When MnNi2 (space group I4/mmm, no. 139) is calculated with DFT-PBE, the formation energy from the elements is 0.0 eV atom⁻¹.
We ran DFT-PBEsol on Li2AgIn (space group F-43m) and found that its lowest ω_opt(Γ) (< 0 if imaginary) is 126.7 1/cm.